DFT results

1. NbAu2 in Immm: DFT-r2SCAN N(E) within ~0.2 eV of EF 0.455 states/eV per atom, average electron speed at the Fermi level 4.550 10⁵ m/s
2. ScTiZr6 in P-6m2: SCAN+rVV10 N(E) within ~0.2 eV of EF 0.739 states/eV per atom
3. CoFe₆Ge in P4/mmm: v2-sregTM N(E) within ~0.2 eV of EF 0.730 states/eV per atom, spin polarization near the Fermi level -41.72 %, largest on-site spin moment 2.418 μB
4. Ba2ZnMg in Imm2: DFT-HSE06 N(E) within ~0.2 eV of EF 0.891 states/eV per atom, average electron speed at the Fermi level 3.603 10⁵ m/s
5. Ga₄CuPd₃La₂ in P4̄m2, -2.4% uniaxial strain along [100], other dimensions held: DFT-r2SCAN (remark: doubtful) N(E) within ~0.2 eV of EF 0.584 states/eV per atom, energy relative to the unstrained structure 5.768 meV/atom
6. Pd₃Ni₃V₂ in Fmmm: r2SCAN+rVV10 N(E) within ~0.2 eV of EF 0.842 states/eV per atom, spin polarization near the Fermi level 90.82 %, largest on-site spin moment 1.503 μB
7. Mg4CuSe5 in Immm: DFT-PBEsol N(E) within ~0.2 eV of EF 0.344 states/eV per atom
8. SnMo₂Hf in P2₁/m, on the lattice of HfNb2Sn: DFT-PBEsol N(E) within ~0.2 eV of EF 0.691 states/eV per atom
9. CuTa₉ in Cmmm: AM05 N(E) within ~0.2 eV of EF 1.241 states/eV per atom
10. W3Si2 in P4/mbm, +2% biaxial strain in the (001) plane: DFT-PBEsol N(E) within ~0.2 eV of EF 0.533 states/eV per atom, energy relative to the unstrained structure 10.06 meV/atom, mean in-plane normal stress in the tension-positive convention 5.406 GPa
11. Mo₂WTaC₄ in P3m1: DFT (LDA) N(E) within ~0.2 eV of EF 0.349 states/eV per atom
12. V₂PdS₂Se₄ in C2/m: DFT-r2SCAN N(E) within ~0.2 eV of EF 0.259 states/eV per atom
13. Hg4SrAs2 in R-3m, -2.4% uniaxial strain along [11-20]: TM N(E) within ~0.2 eV of EF 0.324 states/eV per atom
14. AgKCl₃ in R3̄c, started as R3c: DFT-r2SCAN N(E) within ~0.2 eV of EF 0.267 states/eV per atom, total-energy difference E − E_R3̄c 0.00 meV/atom
15. ZnAu₅Ba in I4̄m2: LDA (VWN) N(E) within ~0.2 eV of EF 0.384 states/eV per atom
16. AgY₄Mg₃ in P4/mmm, -0.5% biaxial strain in the (110) plane: DFT-PBEsol N(E) within ~0.2 eV of EF 1.065 states/eV per atom, energy relative to the unstrained structure 0.448 meV/atom, mean in-plane normal stress in the tension-positive convention -0.527 GPa
17. Ga₄AuPt₃Sr₂ in P4̄m2, +2% biaxial strain in the (001) plane, other dimensions held: optB86b-vdW N(E) within ~0.2 eV of EF 0.494 states/eV per atom
18. Al₄Ni₃Rh in P4/mmm: AM05 N(E) within ~0.2 eV of EF 0.513 states/eV per atom
19. AlAu in P2₁/m, +0.5% uniaxial strain along [001]: DFT-r2SCAN N(E) within ~0.2 eV of EF 0.218 states/eV per atom
20. Pd₆NbTa in P6̄m2, +2% biaxial strain in the (11-20) plane: WC N(E) within ~0.2 eV of EF 0.516 states/eV per atom
21. GaRu₂U₂ in P4/mbm: DFT-HSE06 N(E) within ~0.2 eV of EF 0.967 states/eV per atom
22. La2Rh4PdAs3 in P-4m2: r2SCAN-L N(E) within ~0.2 eV of EF 0.551 states/eV per atom
23. Al₃Ni₂Ru in P3̄m1: rev-vdW-DF2 N(E) within ~0.2 eV of EF 0.508 states/eV per atom
24. V5C3P2 in R-3m: DFT-PBEsol N(E) within ~0.2 eV of EF 0.612 states/eV per atom
25. Cu₂AgAsSe₄ in I4̄2m, on the lattice of AgCu2SbSe4: DFT-PBEsol N(E) within ~0.2 eV of EF 0.301 states/eV per atom, G_VRH 20.63 GPa, Young's modulus E in the Hill approximation 54.55 GPa, elastic stiffness constant C11 69.51 GPa, elastic stiffness constant C12 44.54 GPa, elastic stiffness constant C13 41.58 GPa
26. AgW in Pm3̄m, at 12 GPa: PBEsol+SOC N(E) within ~0.2 eV of EF 1.156 states/eV per atom, average electron speed at the Fermi level 3.666 10⁵ m/s
27. NiTi₃S₆ in R3̄: DFT-PBEsol N(E) within ~0.2 eV of EF 0.361 states/eV per atom
28. Co2Pt2Ni3 in R3m: GAM N(E) within ~0.2 eV of EF 1.305 states/eV per atom, spin polarization near the Fermi level -75.74 %, largest on-site spin moment 1.947 μB
29. Ti₂FeSi₂ in Immm: r2SCAN+rVV10 N(E) within ~0.2 eV of EF 0.683 states/eV per atom
30. Ir₂SrP₂ in I4/mmm: optB86b-vdW N(E) within ~0.2 eV of EF 0.395 states/eV per atom
31. Nb7Ru in Im-3m, +3% uniaxial strain along [001]: DFT-r2SCAN N(E) within ~0.2 eV of EF 1.049 states/eV per atom, energy relative to the unstrained structure 9.158 meV/atom, uniaxial stress σ (positive in tension) 6.033 GPa
32. Cu₅Ni₂ in R3̄m: DFT (LDA) N(E) within ~0.2 eV of EF 0.765 states/eV per atom, spin polarization near the Fermi level -46.63 %, largest on-site spin moment 0.395 μB